DFT results

* V_O near the interface of m-HfO2 (001) over amorphous SiO2, at a depth of 0.6 Å in amorphous SiO2 from interface 2, with 1 Hf and 1 Si nearest neighbors: TASK (remark: one site in one model; not converged with the cell's size; the same calculation in HSE06 missed its lab check) thermodynamic transition level ε(+2/0) referenced to the valence band maximum of monoclinic HfO2 3.21 eV